Simulation summary

Task: estimate the r2SCAN+rVV10 result for amorphous Sb23As17P9Se51 (remark: a learned potential made the glass).
Answer: mean Born effective charge (BEC) on arsenic atoms 1.18 e, mean Born effective charge (BEC) on phosphorus atoms 0.59 e, mean Born effective charge (BEC) on antimony atoms 3.03 e and mean Born effective charge (BEC) on selenium atoms -1.93 e

Task: estimate the r2SCAN+rVV10 result for glassy Si-Ca-O-N (cation ratio Si:Ca = 91:9, N/(N+O) = 0.12) (remark: a learned potential made the glass; the cells have voids).
Answer: mean Born effective charge (BEC) on calcium atoms 2.34 e, mean Born effective charge (BEC) on nitrogen atoms -1.94 e, mean Born effective charge (BEC) on oxygen atoms -1.69 e and mean Born effective charge (BEC) on silicon atoms 3.17 e

Task: estimate the r2SCAN+rVV10 result for glassy AlMgZrOx (Al:Mg:Zr = 66:22:12) (remark: a learned potential made the glass).
Answer: mean Born effective charge (BEC) on aluminum atoms 2.75 e, mean Born effective charge (BEC) on magnesium atoms 2.05 e, mean Born effective charge (BEC) on oxygen atoms -1.94 e and mean Born effective charge (BEC) on zirconium atoms 4.49 e

Q: What does r2SCAN+rVV10 give for amorphous Si56B24Sr20 oxide (remark: a learned potential made the glass)?
A: The mean Born effective charge (BEC) on boron atoms is 2.16 e, the mean Born effective charge (BEC) on oxygen atoms is -1.66 e, the mean Born effective charge (BEC) on silicon atoms is 3.18 e and the mean Born effective charge (BEC) on strontium atoms is 2.41 e.